[vdW-DF-cx] orthorhombic TaRh₂ (No. 71) (remark: doubtful: it includes the strain energy of another functional's geometry): heat of formation = -0.41 eV per atom
[DFT (r2SCAN)] tetragonal TaW₂Al₅ (No. 123): reflectance (589 nm) = 54.66 %, optical constant n at 589 nm = 4.236, extinction coefficient at 589 nm = 3.155, optical constant n at 193 nm = 2.147, extinction coefficient at 193 nm = 2.355
[DFT (r2SCAN)] orthorhombic ordered Pt₂Si₀.₅Ge₀.₅ (No. 31): ρ = 16.02 g/cm³, average nearest-neighbour interatomic distance = 2.405 Å, a = 3.676 Å, lattice constant b = 6.543 Å, cell length c = 7.596 Å, average Pt-site bond length (13 nearest neighbors) = 2.895 Å
[r2SCAN+rVV10] orthorhombic Ti₂Co₇ (No. 69) (remark: doubtful: it includes the strain energy of another functional's geometry): heat of formation = -0.17 eV per atom
[DFT (PBEsol)] orthorhombic Co₂Pt (No. 63): D(E) averaged from about 0.2 eV below to about 0.2 eV above E_F = 0.762 states/eV per atom, spin polarisation in the vicinity of the Fermi level = -60.91 %, largest local magnetic moment (spin contribution) = 1.750 μ_B, spin-orbit-induced magnetic anisotropy energy (positive for an easy axis) = 0.540 meV atom⁻¹, MAE per unit volume (positive for easy-axis anisotropy) = 7.154 MJ/m³, orbital moment of the most magnetic element = 0.052 μ_B
[hybrid DFT (HSE06)] tetragonal Ca₂Rh (No. 139): D(E) averaged from about 0.2 eV below to about 0.2 eV above E_F = 0.391 states/eV per atom, Hill-averaged shear modulus G_H = 16.86 GPa, VRH Young's modulus = 42.87 GPa, energy difference ΔE with respect to the Fm-3m phase = -98.13 meV atom⁻¹, Poisson's ratio ν_H in the Hill approximation = 0.272, polycrystalline longitudinal sound velocity = 3.805 km/s
[DFT (r2SCAN)] triclinic Ti₈FeCo₃In₄ (No. 1): d_max from In to its first coordination shell = 3.155 Å
[MACE-MPA-0 (machine-learned potential)] monoclinic Co₂CuPtIr₂Si₆ (No. 6): lowest zone-center optical phonon frequency (negative if imaginary) = 49.51 1/cm
[rev-vdW-DF2] orthorhombic PbH₃Br (No. 36), external pressure of 5 GPa: theoretical energy gap = 2.85 eV
[MACE-MPA-0 (machine-learned potential)] orthorhombic Au₂Cu₃NiGa₂ (No. 38) (remark: without LO-TO splitting): highest phonon wavenumber at q = 0 (without LO–TO splitting) = 200 1/cm
[DFT (LDA)] CoPd2Zn (P4mm), +1.5% biaxial strain in the (001) plane: V/N = 12.8 A^3/atom
[PET-OMat-S (machine-learned potential)] cubic TaSb (No. 198): compression modulus = 138 GPa